Task: estimate the PBE result for La2Fe3AuSi4 [P-4m2] (remark: not the ground state).
Answer: net magnetic moment μ 0.12 μ_B/atom